crystal	space group	system	functional	result
BaRhTaO6	P312, trigonal	-	r2SCAN meta-GGA	nearest-neighbour Rh–O distance 1.96 Å; nearest-neighbour Ta–O distance 1.99 Å; nearest-neighbour Ba–O distance 2.70 Å
Sr6Au2Ga	Fmmm	-	r2SCAN+rVV10	unscreened free-carrier plasma energy ħω_p 2.84 eV; minimum unscreened plasma energy over polarizations 2.36 eV; position of the lowest plasmon resonance 8.99 eV; −ε′/ε″ (633 nm) 0.76; absorptance averaged over the solar spectrum in the opaque limit 37 %; daylight transmittance of a 10 nm film 48 %
CaCu2F8	I422, tetragonal	-	r2SCAN meta-GGA	calculated electronic band gap 1.76 eV
Ca2La4Sb3N2	I4/mmm, tetragonal	-	r2SCAN+rVV10	modulus of rigidity (G) 31.9 GPa; Young modulus 81.6 GPa; transverse contraction ratio 0.28; crystal density 5.48 g/cc; bulk modulus 61.6 GPa; universal anisotropy index (5G_V/GR + KV/KR − 6) 0.17
Ag2(NO3)Cl	Pnma, orthorhombic	-	r2SCAN shifted to the HSE06 gap	refractive index extrapolated to infinite wavelength 1.93; high-frequency dielectric constant 3.74; optical constant n at 589 nm 1.99; birefringence in the long-wavelength limit 0.140; Δn(589 nm) 0.168; V-number 21
BaMg4Sn8	I4/mmm, tetragonal	-	r2SCAN meta-GGA	Ba-5d N(EF) per eV per Ba atom 0.59; Sn-5s N(EF) per eV per Sn atom 0.099; Sn-5p N(EF) per eV per Sn atom 0.46
ZrMnCu4	F-43m, cubic	-	r2SCAN meta-GGA	bulk modulus B 139 GPa
AcBiV2O8	I-4m2, tetragonal	-	r2SCAN meta-GGA	V/N 15.3 Å3/atom
LaAuZn2Ga	Imm2, orthorhombic	-	r2SCAN meta-GGA	zinc 3d occupation number per atom 10; zinc 3d band centre (filled states only, Fermi level at zero) -7.34 eV; gallium 4s occupation number per atom 1.4; gallium 4s band centre (filled states only, Fermi level at zero) -6.48 eV; gallium 4p occupation number per atom 2.9; gallium 4p band centre (filled states only, Fermi level at zero) -2.40 eV
Ba3Sc2Sb4	C2/m, monoclinic	-	r2SCAN+rVV10	barium 5p occupation number per atom 6.0; Ba 5p-band center vs. VBM (occupied states) -14.01 eV; scandium 3d occupation number per atom 1.7; Sc 3d-band center vs. VBM (occupied states) -1.99 eV; antimony 5s occupation number per atom 1.7; Sb 5s-band center vs. VBM (occupied states) -8.89 eV
CuZnSb2	Amm2, orthorhombic	-	r2SCAN meta-GGA	formation enthalpy 0.06 eV atom⁻¹
Rb2HgNpCl6	R-3	-	r2SCAN+rVV10	V/N 33.5 Å3/atom
Y2Cu5Zn5	Pmmm, orthorhombic	-	r2SCAN meta-GGA	unscreened free-carrier plasma energy ħω_p 5.40 eV; minimum unscreened plasma energy over polarizations 4.63 eV; position of the lowest plasmon resonance 12.76 eV; −ε′/ε″ (633 nm) 1.3; absorptance averaged over the solar spectrum in the opaque limit 28 %; daylight transmittance of a 10 nm film 44 %
CsCaTaS4	P2_1/m, monoclinic	-	HSE06 hybrid DFT	calculated electronic band gap 3.43 eV
C17H11ClO2	P2_1, monoclinic	-	r2SCAN+rVV10	hole mass parallel to the c-axis 11 m_e; hole effective mass along [010] 21 m_e; a-axis hole mass mh,a 24 m_e
BaCuF5	Immm, orthorhombic	-	r2SCAN meta-GGA	me* 4.90 m_e
Ca2Fe2Co3C4	Fmmm, orthorhombic	-	r2SCAN meta-GGA	C_abs/V of a small sphere in water (400–700 nm) 15 μm²/μm³; C_abs/V of a small sphere in water (700–1350 nm) 4.0 μm²/μm³
Rb3NaV2O7	C2/m, monoclinic	-	r2SCAN meta-GGA	modulus of rigidity (G) 20.2 GPa; Young modulus 51.0 GPa; transverse contraction ratio 0.26; crystal density 3.60 g/cc; bulk modulus 33.8 GPa; universal anisotropy index (5G_V/GR + KV/KR − 6) 0.74
ZrNbHgC	P-3m1, trigonal	-	r2SCAN meta-GGA	V/N 16.9 Å3/atom
CaIrPtAl2	P4/nmm, tetragonal	-	r2SCAN meta-GGA	C_abs/V of a small sphere in water (400–700 nm) 20 μm²/μm³; C_abs/V of a small sphere in water (700–1350 nm) 6.0 μm²/μm³
WO(PO4)	C2/c, monoclinic	-	r2SCAN+U	electron effective mass along c 0.60 m_e; conduction-band effective mass along the bc-plane normal 1.2 m_e; electron mass parallel to the b-axis 14 m_e
NiCoCm2O6	R-3, rhombohedral	-	r2SCAN+U	crystal density 10.62 g/cc; net magnetic moment 3 μB per formula unit; formation energy with SOC -2.368 eV atom⁻¹
Fr3TlF6	P21/c	-	r2SCAN meta-GGA	thallium electric field gradient (Vzz) 1.82 ×10²¹ V/m²; asymmetry parameter of the electric field gradient at Tl 0.47
InZr4S8	R-3m, rhombohedral	-	r2SCAN+rVV10	calculated electronic band gap 0.00 eV
CrMnB3	Cmcm, orthorhombic	-	r2SCAN meta-GGA	mean atoms-in-molecules (AIM) charge on Cr 1.13 e; mean atoms-in-molecules (AIM) charge on Mn 0.72 e; mean atoms-in-molecules (AIM) charge on B -0.61 e
RbCrSbCl6	C2	-	r2SCAN+U+rVV10	E_hull 91 meV per atom; crystal density 2.83 g/cc; formation energy with SOC -1.374 eV atom⁻¹
SrPtAu2In	Imm2, orthorhombic	-	r2SCAN meta-GGA	V/N 22.8 Å3/atom
Cs2Rb2BeSb2	R-3m, rhombohedral	121Sb Mössbauer resonance	r2SCAN+rVV10	isomer shift at Sb nuclei (InSb standard) 1.07 mm/s; quadrupole coupling eQV_zz at the Sb site 1.37 mm/s; antimony electric field gradient (Vzz) -3.12 ×10²¹ V/m²; asymmetry parameter of the electric field gradient at Sb 0.00
BaCuZnGe2	I-4m2	-	r2SCAN meta-GGA	germanium 4s occupation number per atom 1.6; germanium 4s band centre (filled states only, Fermi level at zero) -8.43 eV; germanium 4p occupation number per atom 3.6; germanium 4p band centre (filled states only, Fermi level at zero) -2.57 eV
Sr3Pt2Sb4	C2/m, monoclinic	-	r2SCAN+rVV10	ε″ (interband, 0.5 eV) 49; ε″ (interband, 0.75 eV) 34; ε″ (interband, 1 eV) 27; ε″ (interband, 1.25 eV) 19; ε″ (interband, 1.5 eV) 16; ε″ (interband, 2 eV) 11
Ti6CP2	C2/m	-	r2SCAN meta-GGA	C_abs/V of a small sphere in water (400–700 nm) 14 μm²/μm³; C_abs/V of a small sphere in water (700–1350 nm) 5.1 μm²/μm³
ZnCrSnF6	Cc	-	HSE06 hybrid DFT	calculated minimum direct energy gap 3.86 eV; bandgap calculated with spin–orbit coupling (SOC) 3.85 eV